α-quartz SiO2 (P3221), interstitial O, net spin 1 μB at charge +1 and 0 μB at charge 0, in a metastable form at charge +1 by HISS + one-dimensional multiphonon theory with HSE06 coupling (remark: such values missed their lab check badly, and real capture can be far faster) => hole-capture cross section of the 0 charge state at 300 K, direct multiphonon process 7.4e-16 cm²
wurtzite GaN (P63mc), interstitial Mo, net spin 3 μB at charge +3 and 2 μB at charge +2 by HSE06 + one-dimensional multiphonon theory (remark: the repulsion is overstated; such values missed their lab check badly, and real capture can be far faster) => hole-capture cross section of the +2 charge state at 300 K, direct multiphonon process 1.2e-22 cm², hole-capture cross section of the +2 charge state at 150 K, direct multiphonon process 1.7e-24 cm², hole-capture cross section of the +2 charge state at 450 K, direct multiphonon process 1.4e-21 cm², hole trapping coefficient at 300 K via direct multiphonon emission, trap charge state +2 prior to capture 1.2e-15 cm³/s, Ea of the hole-capture cross-section σp(T) around 300 K (initial charge state q = +2) 0.16 eV
wurtzite ZnO, pair made of a vacant O site and a vacant O site, total spin moment of 1 μB in the +1 charge state and 0 μB in the 0 charge state by r2SCAN + one-dimensional multiphonon theory with HSE06 coupling (remark: one charge is never the lowest (negative U); the pair isn't bound at some charges; near or past the s-wave limit, so it only shows fast capture; such values missed their lab check badly, and real capture can be far faster) => direct MPE electron capture cross section at 300 K (initial charge +1) 2.3e-13 cm²
diamond cubic Si, pair made of a Si vacancy and the Li interstitial, total spin moment of 2 μB in the -1 charge state and 1 μB in the -2 charge state by HISS + one-dimensional multiphonon theory with HSE06 coupling (remark: the spin is unsure; such values missed their lab check badly, and real capture can be far faster) => direct MPE electron capture cross section at 300 K (initial charge -1) 1.1e-16 cm²
diamond-cubic Ge (Fd-3m), Ga on Ge's site next to a vacancy of Ge, net spin 0 μB at charge -1 and 1 μB at charge -2 by HISS + one-dimensional multiphonon theory with HSE06 coupling (remark: the spin is unsure; such values missed their lab check badly, and real capture can be far faster) => direct MPE electron capture cross section at 300 K (initial charge -1) 3.9e-22 cm²
Si2N2O (Cmc21), vacancy of N, net spin 0 μB at charge +1 and 1 μB at charge 0 by HISS + one-dimensional multiphonon theory with HSE06 coupling (remark: the same atoms are lower as another defect; from an extrapolated curve; other routes probably dominate; depends on where the coupling is taken; such values missed their lab check badly, and real capture can be far faster) => direct MPE electron capture cross section at 300 K (initial charge +1) 2.5e-23 cm²
zinc-blende InP, vacant P site, total spin moment of 0 μB in the +3 charge state and 1 μB in the +2 charge state by HISS + one-dimensional multiphonon theory with HSE06 coupling (remark: one charge is never the lowest (negative U); other routes probably dominate; such values missed their lab check badly, and real capture can be far faster) => hole-capture cross section of the +2 charge state at 300 K, direct multiphonon process 3.5e-19 cm²
baddeleyite (ZrO₂), W replacing Zr, total spin moment of 2 μB in the 0 charge state and 3 μB in the -1 charge state by DD-r2SCAN + one-dimensional multiphonon theory with HSE06 coupling (remark: from an extrapolated curve; other routes probably dominate; such values missed their lab check badly, and real capture can be far faster) => direct MPE electron capture cross section at 300 K (initial charge 0) 1e-16 cm²
monoclinic HfO₂, Pb replacing Hf, total spin moment of 1 μB in the +1 charge state and 0 μB in the 0 charge state by HSE06 + one-dimensional multiphonon theory (remark: the host also self-traps holes; from an extrapolated curve; near or past the s-wave limit, so it only shows fast capture; such values missed their lab check badly, and real capture can be far faster) => hole-capture cross section of the 0 charge state at 300 K, direct multiphonon process 4.8e-16 cm², hole-capture cross section of the 0 charge state at 150 K, direct multiphonon process 3.6e-17 cm², hole-capture cross section of the 0 charge state at 450 K, direct multiphonon process 1.5e-15 cm², hole trapping coefficient at 300 K via direct multiphonon emission, trap charge state 0 prior to capture 3.1e-09 cm³/s, Ea of the hole-capture cross-section σp(T) around 300 K (initial charge state q = 0) 0.09 eV
InGaZnO4 (P2/m), Al on Ga's site next to a vacancy of O, with its cations ordered, on the O site with 1 Ga + 3 In neighbours at a mean 2.15 Å, net spin 0 μB at charge +2 and 1 μB at charge +1 by HSE06 + one-dimensional multiphonon theory (remark: one charge is never the lowest (negative U); the pair isn't bound at some charges; from an extrapolated curve; near or past the s-wave limit, so it only shows fast capture; such values missed their lab check badly, and real capture can be far faster) => direct MPE electron capture cross section at 300 K (initial charge +2) 8.9e-14 cm², direct MPE electron capture cross section at 150 K (initial charge +2) 1.4e-14 cm², direct MPE electron capture cross section at 450 K (initial charge +2) 1.8e-13 cm², nonradiative electron capture coefficient at 300 K, direct multiphonon emission, for a center initially in charge state +2 2.1e-06 cm³/s, Ea of the electron capture cross section around 300 K, defect initially in charge state +2 0.05 eV
4H-SiC, pair made of a C antisite on the Si site and the H interstitial, quasi-cubic Si site, spin moment 1 μB in charge state 0 and 0 μB in charge state -1 by DD-r2SCAN + one-dimensional multiphonon theory with HSE06 coupling (remark: such values missed their lab check badly, and real capture can be far faster) => direct MPE electron capture cross section at 300 K (initial charge 0) 1.3e-14 cm²
β-Si₃N₄, As replacing N, N site type: 3 × Si at mean 1.73 Å, spin polarization 1 μB at q = +1 and 0 μB at q = 0, metastable minimum used for q = 0 by r2SCAN + one-dimensional multiphonon theory with HSE06 coupling (remark: one charge is never the lowest (negative U); other routes probably dominate; such values missed their lab check badly, and real capture can be far faster) => hole-capture cross section of the 0 charge state at 300 K, direct multiphonon process 1e-17 cm²
wurtzite AlN, Si replacing N, total spin moment of 2 μB in the +3 charge state and 3 μB in the +2 charge state by DD-r2SCAN + one-dimensional multiphonon theory with HSE06 coupling (remark: one charge is never the lowest (negative U); the spin is unsure; one vibration describes it poorly; the repulsion is overstated; such values missed their lab check badly, and real capture can be far faster) => hole-capture cross section of the +2 charge state at 300 K, direct multiphonon process 1e-19 cm²
β-Ga2O3 (C2/m), N on O's site, on the O site with 3 Ga neighbours at a mean 1.91 Å, net spin 1 μB at charge +2 and 0 μB at charge +1, in a metastable form at charge +1 by DD-r2SCAN + one-dimensional multiphonon theory with HSE06 coupling (remark: other routes probably dominate; such values missed their lab check badly, and real capture can be far faster) => direct MPE electron capture cross section at 300 K (initial charge +2) 1.2e-16 cm²
sapphire (Al₂O₃), Y replacing Al, total spin moment of 1 μB in the +1 charge state and 0 μB in the 0 charge state by r2SCAN + one-dimensional multiphonon theory with HSE06 coupling (remark: one charge would lose its carrier to a band; depends on the cell's size; from an extrapolated curve; such values missed their lab check badly, and real capture can be far faster) => hole-capture cross section of the 0 charge state at 300 K, direct multiphonon process 1.8e-19 cm²
c-In₂O₃, pair made of a vacant O site and a vacant O site, spin-polarized, total moment 1 μB at charge state +3 and 0 μB at charge state +2, not the lowest-energy structure but a metastable one at charge state +3 by HSE06 + one-dimensional multiphonon theory (remark: one charge is never the lowest (negative U); the pair isn't bound at some charges; from an extrapolated curve; such values missed their lab check badly, and real capture can be far faster) => direct MPE electron capture cross section at 300 K (initial charge +3) 1.8e-14 cm², direct MPE electron capture cross section at 150 K (initial charge +3) 8.5e-15 cm², direct MPE electron capture cross section at 450 K (initial charge +3) 4e-14 cm², nonradiative electron capture coefficient at 300 K, direct multiphonon emission, for a center initially in charge state +3 4.4e-07 cm³/s, Ea of the electron capture cross section around 300 K, defect initially in charge state +3 0.05 eV